First-principles data

NaH (001) in Fm-3m, 21.6-Å-thick slab by PBE => surface energy per unit area 0.20 J/m^2